Formula  Symmetry  Functional  Magnetic moment per atom [μB per atom]
ScVSi  P4/nmm  optB88-vdW  0.1